Simulation summary

Compound & Symmetry & Case & Method & Density of states within about 0.4 eV of the Fermi energy [states/eV per atom] \\
\hline
intermetallic BaCa$_2$LaNi & P4/mmm, no. 123 & V$_{\mathrm{Ni}}^{0}$ defect, 30-atom cell & HSE & 0.744 \\